## C2 Ta1 Ti1 (R-3m), (11-20) surface plane, 7.7 Å thick film
DFT-PBE results
density of states within about 0.2 eV of the Fermi level: 0.342 states/eV per atom

## Ge3 Si2 Sn1 (P3m1), (11-20) surface plane, 6.1 Å slab, dangling bonds saturated with H
DFT (LDA) results
ionization energy: 4.58 eV